| compound | space group | functional | atomic volume [Å^3/atom] |
|---|---|---|---|
| WMoSSe₃ | P2₁/m | r2SCAN+D3(BJ) | 19.9 |
| ScPdCu₂Ni₂ | Imm2 | optPBE-vdW | 13.5 |
| Ba2AgCuO4 | P4/mmm | LDA | 15.1 |
| Y₂ZnSn | P2₁/m | r2SCAN+D3(BJ)-ATM | 25.5 |